Q: What does LAK give for a Pb3S2Se(11-20) slab (P-3m1, trigonal) (d_slab = 8.4 Å)?
A: The EA is 3.12 eV.

Task: estimate the SCAN result for Al5P2As3 (I-4m2).
Answer: calculated bandgap 1.73 eV

Q: What does PBEsol give for Zn18Te17Cl (R3m) (remark: doubtful)?
A: The maximum atom-resolved spin moment is 0.009 μB.

Task: estimate the PBEsol result for the (11-20) surface of AlTaCSi (R3m) (7.6 Å film).
Answer: E_surf 2.10 J/m²